PET-OMat-S+D3(BJ) (machine-learned potential) run on MgZnO2(11-20) slab (R3m), 4.9 Å slab finished: surface energy σ = 1.46 J m-2
PBEsol run on LiBeIrCu(110) slab (F-43m), 9.8 Å slab finished: surface energy σ = 1.55 J m-2
SevenNet-0 (machine-learned potential) run on IrPdSi2(100) slab (Pmn21), 7.0 Å slab finished: surface energy σ = 0.95 J m-2
PBEsol run on MoN (I4/mmm), (110) surface, 4.0 Å film finished: surface energy σ = 1.70 J m-2
r²SCAN run on CdHgSeTe(11-20) slab (P3m1), 9.1 Å slab (remark: doubtful: it includes the strain energy of another functional's geometry) finished: surface energy σ = 0.17 J m-2
optB86b-vdW run on Ba2OS (R-3m), (11-20) surface, 6.2 Å film (remark: doubtful: it includes the strain energy of another functional's geometry) finished: surface energy σ = 0.80 J m-2
PBE+D3(BJ) run on ε-Cu3Sn(100) slab (Pmmn), 6.4 Å slab (remark: doubtful: it includes the strain energy of another functional's geometry) finished: surface energy σ = 1.46 J m-2
PBE run on Rb2Pd3Se4(010) slab (Fddd), 5.5 Å slab (remark: doubtful: it includes the strain energy of another functional's geometry) finished: surface energy σ = 0.65 J m-2
r²SCAN run on FeSi-type RhSn(001) slab, 5.1 Å slab finished: surface energy σ = 1.05 J m-2
PET-OMat-S (machine-learned potential) run on rock-salt CdSe(001) slab, 11.3 Å slab finished: surface energy σ = 0.21 J m-2
MACE-MPA-0 (machine-learned potential) run on fluorite-type CoSi2(110) slab (Fm-3m), 9.4 Å slab finished: surface energy σ = 1.61 J m-2
PBE run on Co2AlSi2(0001) slab (P-3m1), 4.6 Å slab finished: surface energy σ = 1.52 J m-2
RPBE run on wurtzite BP (P63mc), (10-10) surface, 11.1 Å film (remark: doubtful: it includes the strain energy of another functional's geometry) finished: surface energy σ = 1.47 J m-2
rigid-ion Morse (force field) run on SnSiO4(100) slab (Pmn21), 6.0 Å slab finished: surface energy σ = 1.41 J m-2
r²SCAN run on TiPtNiAl3(010) slab (Amm2), 3.9 Å slab (remark: doubtful: it includes the strain energy of another functional's geometry) finished: surface energy σ = 1.78 J m-2
PET-OMat-S (machine-learned potential) run on Ga2AlAs3(100) slab (Imm2), 4.0 Å slab finished: surface energy σ = 0.49 J m-2
PBEsol run on TiTaCoAl3(010) slab (Amm2), 3.7 Å slab finished: surface energy σ = 2.07 J m-2
PBE run on fct CoPt(110) slab, 11.3 Å slab (remark: doubtful: it includes the strain energy of another functional's geometry) finished: surface energy σ = 2.15 J m-2
PET-MAD-S 1.6 (machine-learned potential) run on zinc-blende CdTe(110) slab (F-43m), 13.8 Å slab finished: surface energy σ = 0.29 J m-2
PBE run on AlGa5As6 (Cm), (010) surface, 6.1 Å film finished: surface energy σ = 0.60 J m-2
PBEsol run on Ru2HgSi(110) slab (P4/mmm), 4.1 Å slab finished: surface energy σ = 1.96 J m-2
MACE-MPA-0 (machine-learned potential) run on GaAlPSb(11-20) slab (R3m), 8.2 Å slab finished: surface energy σ = 0.46 J m-2
PBEsol run on AgCu2Cl3(100) slab (I-4m2), 3.8 Å slab finished: surface energy σ = 0.11 J m-2
PBEsol run on In2GaAs3(11-20) slab (P3m1), 4.2 Å slab finished: surface energy σ = 0.47 J m-2